r2SCAN run on ordered MgHf0.5Zr0.5CoGa (space group P-4m2, No. 115), same cell size and shape as Mg2HfZrRh2Ga2 finished: near-Fermi-level density of states (DOS, window half-width ≈ 0.2 eV) = 0.390 states/eV per atom, spin polarization near EF = -22.27 %, maximum site-projected spin moment = 1.679 μ_B
MS0 run on Sc3RuCoGa4 (space group P-6), -2.4% biaxial strain in the (0001) plane, other dimensions held finished: near-Fermi-level density of states (DOS, window half-width ≈ 0.2 eV) = 0.513 states/eV per atom
mTASK run on CaPdCuGa2 (space group I-4m2, No. 119), at a pressure of 2.5 GPa finished: near-Fermi-level density of states (DOS, window half-width ≈ 0.2 eV) = 0.386 states/eV per atom
TASK run on GdNiO2 (space group P4/mmm), at 4 GPa finished: near-Fermi-level density of states (DOS, window half-width ≈ 0.2 eV) = 0.124 states/eV per atom, spin polarization near EF = 51.48 %, maximum site-projected spin moment = 6.758 μ_B
PBEsol run on Pb2HgSTe2 (space group I4/mmm, No. 139), at a pressure of 4.5 GPa finished: near-Fermi-level density of states (DOS, window half-width ≈ 0.2 eV) = 0.124 states/eV per atom
r2SCAN run on Pt4Cd3Al (space group I4/mmm, No. 139) finished: near-Fermi-level density of states (DOS, window half-width ≈ 0.2 eV) = 0.234 states/eV per atom, G_Hill = 58.82 GPa, polycrystalline Young's modulus (Hill) = 158.1 GPa, elastic stiffness constant C11 = 223.2 GPa, elastic stiffness constant C12 = 138.5 GPa, elastic stiffness constant C13 = 139.7 GPa
r2SCAN run on La2O3-type uranium sesquinitride finished: near-Fermi-level density of states (DOS, window half-width ≈ 0.2 eV) = 0.492 states/eV per atom, spin polarization near EF = 100 %, maximum site-projected spin moment = 1.252 μ_B
LAK run on NiPt2PdSi4 (space group Pm, No. 6) finished: near-Fermi-level density of states (DOS, window half-width ≈ 0.2 eV) = 0.274 states/eV per atom